DFT results

| Compound | Space group | System | Functional | Calculated absorption onset relative to the band gap [eV] | Calculated Kane energy parameter of the lowest vertical band-to-band transition [eV] | Polarization-dependent absorption edge shift [eV] | Linear absorption coefficient at a wavelength of 2000 nm [per μm] | Theoretical maximum solar cell efficiency for a film 500 nm thick [%] | Index of refraction n for 2000 nm light |
|---|---|---|---|---|---|---|---|---|---|
| Ba₂BiCl | R3̄m | gap: own, wavelength: 2000, thickness: 500 | r²SCAN+rVV10 | 0.16 | 0.72 | 0.23 | 0.00 | 26.2 | 2.86 |